Computed values

[HSE06 ΔSCF on r2SCAN geometries] InGaZnO4 in the amorphous state, Zn atom (with a share of the trapped electrons; neighbours O at 1.96, 1.98 and 2.18 Å; nearest metal In at 2.78 Å; 4.15 Å from the defect) at interstitial H (charge -1; as a hydroxyl; nearest metals Zn at 2.4 Å, Ga at 2.5 Å, Ga at 2.7 Å, Zn at 2.9 Å and Zn at 2.9 Å) (remark: not checked against measurements; a learned potential made the glass; it may ionize in a larger cell; metals trap two of the electrons, and in HSE06 such forms are almost never as stable as charge +1; without the cell's charged background, about 0.2 eV higher per unit of positive charge): Zn 2p core-level binding energy shift relative to the Zn average in the defect-free film = -0.54 eV